Calculated properties

Rh4Sc3Y (space group R-3m, rhombohedral) | r2SCAN | imaginary part of the interband dielectric function at 0.5 eV 83 | imaginary part of the interband dielectric function at 0.75 eV 48 | imaginary part of the interband dielectric function at 1 eV 33 | imaginary part of the interband dielectric function at 1.25 eV 23 | imaginary part of the interband dielectric function at 1.5 eV 14 | imaginary part of the interband dielectric function at 2 eV 11
PuTlKCl6 (space group P-31c, trigonal) | r2SCAN+rVV10 | formation energy per atom -1.98 eV per atom